compound & symmetry & theory & calculated minimum direct band gap [eV] \\
\hline
WTeSe & P-3m1 & HSE06 & 1.69 \\